* nickel monoaluminide [Pm3̄m, #221], self-supporting film (orientation (110), thickness 0.4 nm), 2-layer slab: PBEsol on rescaled r2SCAN geometries N(EF) 0.749 states/(eV atom)
* scission of surface-bound Al(CH₃)Cl into surface-bound AlCl and CH₃ on the Al termination of θ-CuAl₂(001): rev-vdW-DF2 (remark: this method missed its lab check) forward barrier Ea,fwd, referenced to the adsorbed reactant 0.65 eV
* 6-cation-layer free-standing (001) slab of C2/m θ-Al₂O₃, indexed on a 11.8 × 2.9 × 5.6 Å cell, 2×1 cell, with 1 × (O replaced by 2 Cl) on each face per 34 Å² cell: r2SCAN+rVV10 (remark: not checked against measurements) average cation–Cl bond length for surface Cl coordinated to 1 cation 2.08 angstrom, average Bader charge of surface Cl bonded to 1 cation -0.80 e, mean d(M–Cl_2c) at the surface 2.44 angstrom, mean Bader charge of 2-coordinate chlorine at the surface -0.81 e, mean d(M–O_3c) at the surface 1.82 angstrom, mean Bader charge of 3-coordinate oxygen at the surface -1.66 e
* formation of rearranged Zr(SH)₃⁻ and neutral SH by DEA to gaseous Zr(SH)₄: r2SCAN-D4//ωB97X-D3(BJ) (remark: not checked against measurements) reaction threshold energy from thermochemistry at 0 K 0.53 eV
* CF adsorbed on monolayer MoS₂ (freestanding), molecular adsorbate, areal density 0.72 nm⁻²: rev-vdW-DF2//r2SCAN+rVV10 (remark: not checked against measurements) adsorption energy (negative if bound) -0.65 eV
* Cu on the Al site at the Σ11 (113)[11̄0] symmetric tilt grain boundary in L1_2 Al₃Sc, 1 solute atom per 1.11 nm²: r²SCAN (remark: not checked against measurements) E_seg at the most stable segregation site, relative to a substitutional site in bulk Al₃Sc (negative if bound) 0.11 eV
* the aqueous cleavage of the Si-N bond of Si(NH2)2F-NH2 (a cluster model of silicon nitride) by HF2⁻, 3 further explicit waters, etchant at 1 mol/L, associative path: B3LYP-D4/C-PCM (remark: this method missed its lab check; ωB97M-V's Si-N barriers are far below those from measured etch rates) free energy rise between the two structures that determine the ωB97M-V barrier (25 °C) 40.8 kJ/mol
* ReTi [Pm3̄m, #221]: RPBE (remark: not checked against measurements) ballistic conductance per unit area across the (001) plane 1.19 ×10¹⁵ S/m², ballistic conductance per unit area across the (110) plane 1.16 ×10¹⁵ S/m², ballistic conductance per unit area across the (111) plane 1.16 ×10¹⁵ S/m², orientation-averaged ballistic conductance per unit area 1.17 ×10¹⁵ S/m²
* c-silicon, Cl in an interstitial position (Clᵢ), q = +1: HSE06 (partly with r2SCAN force constants) + T-matrix (remark: not checked against measurements; from a small supercell, whose images affect the defect strongly; rough, as an atom is too loosely held to be harmonic) resonance frequency for phonon scattering 1.4 THz
* gaseous HfHI3: ωB97X-D3(BJ) electric dipole moment 0.49 D
* interstitial H in amorphous InGaZnO4 (cooled at 270 K/ps): r²SCAN (remark: a learned potential made the glass; not checked against measurements; some of its traps are shallow in r2SCAN, and may ionise in a larger cell) s.d. over sites of ΔE(hydride → OH next to two trapped electrons) for q = -1 0.40 eV
* clean copper (111) surface, inhibitor layer of hexafluoroacetylacetone (enol) (bound by Hhfac → C5HO2F6* + ½ H2), 1.48 nm² supercell: rev-vdW-DF2//r2SCAN+rVV10 (remark: r2SCAN+rVV10 missed its lab check on layers' densities and losses) ΔE_rxn per added molecule, 0 → 0.7 nm⁻² -0.25 eV, ΔE_rxn per added molecule, 0.7 → 1.3 nm⁻² -0.52 eV, ΔE_rxn per added molecule, 1.3 → 2 nm⁻² -0.67 eV, ΔE_rxn per added molecule, 2 → 2.7 nm⁻² -0.23 eV, ΔE_rxn per added molecule, 2.7 → 3.4 nm⁻² 1.33 eV
* hydrogenated amorphous silicon nitride (a-SiN:H, 20 at.% H, Si₄₄N₆₂H₂₆ supercell), one H2 molecule, at one cell's bottleneck, in a ring of 6 Si and 6 N atoms, centred 1.72 Å from the nearest atom of the undisturbed glass, closest contact H to H 1.76 Å, at the transition state: r2SCAN+rVV10 (remark: the glass is a bond-switching model) overall charge on the molecule by Bader partitioning -0.01 e, bond length r of the molecule 0.731 angstrom, greatest distance moved by any atom of the glass 0.50 angstrom, deformation energy of the glass 0.45 eV
* C adatom defect on a suspended 1T-HfS₂ monolayer: HSE (remark: the same atoms are lower as another defect; not checked against measurements) formation energy when neutral (from graphite) 4.52 eV
* wz-GaN with a cation-site B concentration of 20.8%, zero external stress, random alloy modelled by one Ga₃₈B₁₀N₄₈ SQS: HSE (remark: not checked against measurements; functionals disagree widely) kt^2 0.1 %
* gas-phase reaction AlF3(PMe3) → AlF3 + PMe3: a collision-limit estimate on r2SCAN-D4//PBE0-D3(BJ) (remark: not checked against measurements) upper limit of log10 k∞ (k∞ in s⁻¹) at 200 °C 0.7, upper limit of log10 k∞ (k∞ in s⁻¹) at 300 °C 3.7, upper limit of log10 k∞ (k∞ in s⁻¹) at 400 °C 5.8
* Fe on Ag(111) in pseudomorphic registry: rev-vdW-DF2 (remark: the same calculation in r2SCAN+rVV10 missed its lab check on wetting) per-atom energy of deposited monolayer 1 relative to the unstrained bulk metal (negative if the film wets the substrate) 1.39 eV, layer 2 addition energy per atom, relative to the equilibrium bulk metal 0.02 eV, layer 3 addition energy per atom, relative to the equilibrium bulk metal 0.54 eV, Δγ for the first monolayer, bulk-metal reference 3.04 J m-2, Eb(1 ML) = (E_slab + N E_atom − EML/slab)/N 3.65 eV, energy per film atom to move the first monolayer from on top of the substrate to just below its top layer -0.42 eV
* Sc-doped wurtzite AlN with Sc on 41.7% of cation sites, filling adjacent (0001) planes one after another, stress: 0, cell: Al₂₈Sc₂₀N₄₈, polarization switching: homogeneous, path: via layered hexagonal: r2SCAN+rVV10 volume per cation site (TS) 23.11 Å^3, c/a ratio at the transition state 1.349, calculated bandgap energy (at the transition state) 2.88 eV
* amorphous Si3N4 with 4.3 NH2 and 4.3 NH per nm², etch step (*N)3Si(NH2) + HCl(g) → (*N)3SiCl + NH3(g) (HCl replacing NH2), at the Si that starts bonded to N at 1.73, N at 1.73, N at 1.79 and N at 1.79 Å, whose 1.73 Å bond breaks, 1.16 nm² cell: HSE06-D3(BJ)//r2SCAN+rVV10 (remark: one patch of a glass that a learned potential made; one site of one small amorphous model; the surface is metastable, as it has a lower form) calculated HOMO–LUMO gap of the thin slab before the step, including surface states 4.34 eV, vacuum-referenced highest occupied eigenvalue of the slab prior to the step -5.17 eV, E_LUMO (slab, before reaction, vs. vacuum) -0.83 eV
* Ba2Bi3 [Immm], r2SCAN structure, axes a < b < c: GGA-PBEsol (remark: without dispersion, so weakly bound layers or chains may lie too far apart) ballistic conductance per unit area across the (111) plane 0.291 ×10¹⁵ S/m²
* CpTiCl3* + AlH₃* → CpTiCl2* + AlH₃Cl* on the Al-terminated Al₃Ti(110) surface: rev-vdW-DF2 (remark: this method missed its lab check; only an estimate, as no saddle converged) transition-state energy relative to the separately adsorbed reactants 0.54 eV
* amorphous In-Zn oxide (In:Zn = 1:1), O atom (neighbours Zn at 1.98 Å (which has 4 O), In at 2.10 Å (6 O), In at 2.13 Å (6 O), In at 2.51 Å (6 O); H at 2.16 Å; 2.16 Å from the defect) at interstitial H (charge 0; as H on metal; nearest metals Zn at 1.7 Å, In at 2.2 Å, Zn at 2.3 Å, In at 2.6 Å and Zn at 2.9 Å): r²SCAN (remark: a learned potential made the glass; the structure isn't a minimum in HSE06; this form is never the stable one in HSE06) isotropic ¹⁷O hyperfine constant a_iso -29.0 MHz, principal value of A(¹⁷O) with the smallest magnitude -5.3 MHz, principal ¹⁷O HFCC (middle in magnitude) -5.4 MHz, largest-magnitude ¹⁷O A-tensor principal component -76.3 MHz
* clean tungsten (110) surface, reaction [C2H3O2]* + WCl5 → Cl* + [C2H3O2]WCl4* at a full inhibitor layer of acetic acid (bound by AcOH → C2H3O2* + ½ H2; 7.4 per nm²), 1.48 nm² supercell: rev-vdW-DF2//r2SCAN+rVV10 (remark: not checked against measurements; from a constrained structure, not a true saddle; the adsorbed precursor is ionized, so this holds only at about one per cell) activation energy Ea referenced to the adsorbed state 4.28 eV
* O atom loss from gaseous IrO₂I to form IrOI: B2GP-PLYP-D3(BJ)//ωB97X-D3(BJ) (remark: not checked against measurements; includes a large, rough spin-orbit shift; a ground state's spin is unsure) energy required to break the bond at T = 0 K 5.64 eV
* CaTiO₃ with the perovskite structure, film orientation: (001), biaxial strain: -2%, SG: Pm: r2SCAN+rVV10 (remark: not checked against measurements) effective coordination number (ECoN) of Ti 5.8, Δr_max(Ti) from the ideal site 0.09 angstrom, Δr_max(O) from the ideal site 0.47 angstrom
* α-cristobalite SiO2(101) with 4.9 single silanols per nm², O atom (in Cl3GaHHfO2; bonded to Ga and Hf) of the adsorbed product of the step Ga-O-H* + HfCl4 → Ga-O-HfCl3* + HCl (earlier: GaMe3 binds at O-H and loses Me as CH4, then H2O replaces the grafted group's Me with OH, releasing CH4 (twice)), coverage 0.61 per nm²: HSE06 ΔSCF on r2SCAN+rVV10 geometries (remark: not checked against measurements; the product may have lower forms) shift in O 1s core ionisation energy relative to oxygen attached to 2 H in H₂O gas -3.39 eV
* tetragonal (P42/nmc) ZrO2 with Sc on 6.25% of the cation sites and compensating vacancies on 1.56% of the O sites, clamped to the polar phase's (001) plane at -2% biaxial strain, in its own lowest orientation, one quasi-random Zr30Sc2O63 cell: r2SCAN+rVV10 Sc effective coordination number 6.3, average bond distance of Sc to its bonded neighbors 2.136 angstrom, Zr effective coordination number 6.9, average bond distance of Zr to its bonded neighbors 2.150 angstrom, O effective coordination number 3.5, average bond distance of O to its bonded neighbors 2.150 angstrom
* gas-phase reaction S(OiPr)2 → S(OH)(OiPr) + propene: ωB97M-V//PBE0-D3(BJ) (remark: not checked against measurements) single-step barrier height in enthalpy at 298 K 236.2 kJ/mol, Gibbs activation energy of the one-step reaction at 298 K and 1 bar 230 kJ/mol, Gibbs activation energy of the one-step reaction at 500 K and 1 bar 227 kJ/mol, Gibbs activation energy of the one-step reaction at 700 K and 1 bar 224 kJ/mol
* wurtzite gallium nitride, As substituting for N (As_N), 1 × 10²⁰ cm⁻³ defects in the +1 charge state, 1 unpaired electron each, at 300 K in the relaxation time approximation, excluding scattering by free carriers: PBEsol (partly with r2SCAN force constants) + T-matrix and Boltzmann transport (remark: the same calculation in r2SCAN missed its lab check on dopants that give free carriers; the defect's scattering is probably a little low; leaves out scattering by the defect's spin or reorientation; rough, as its electronic state depends on the k-points; sensitive to a small gap between the defect's levels) vibrational frequency below which modes carry 50% of the phonon heat flux 2.0 THz, phonon mean free path Λ corresponding to a normalized cumulative thermal conductivity of 50% 650 nm
* clean TiN(100) surface, reaction Ru(C6H6)(chd) → Ru(chd)* + C6H6* (Ru(C6H6)(chd) = (benzene)(1,3-cyclohexadiene)ruthenium) at a full inhibitor layer of acetylacetone (enol) (bound by Hacac → C5H7O2* + ½ H2; 3.4 per nm²), less one molecule per cell,, 1.78 nm² supercell: optB88-vdW//r2SCAN+rVV10 (remark: not checked against measurements; from a constrained structure, not a true saddle; its electronic state is in doubt) activation energy Ea referenced to the adsorbed state 1.51 eV
* HfO₂-on-silicon system with (001) substrate orientation, added Cl atom (bonded to 1 Si at 2.08 Å; 1.3 Å into the amorphous HfO2 from the interface) at a Si dangling bond (backed by three Si) with added Cl (charge 0; 0.3 Å into the amorphous HfO2 from the interface) in a stack: HSE (remark: one small model of the interface) ground-state Cl partial charge from intrinsic atomic orbitals -0.24 e
* aqueous cleavage of the Si-C bond of Si(OH)3-C≡CH (a cluster model of a low-k film, as made or after a plasma) by F⁻, associative attack at 1 molar etchant, with 3 more water molecules included explicitly: ωB97M-V/C-PCM//B3LYP-D4 (remark: this method missed its lab check; the change with temperature is unreliable; B3LYP-D4 and ωB97M-V disagree, so the saddle may be misplaced) log10(k_Eyring/s⁻¹) per bond at 80 °C with 1 mol/L etchant 4.5